Calculated properties

Calculations on diffusion of the interstitial Al along the Σ5 (310)[001] symmetric tilt grain boundary in rock-salt TiN with r2SCAN (remark: not checked against measurements) yield a segregation energy relative to the same defect in bulk TiN (negative = favourable) of -6.61 eV.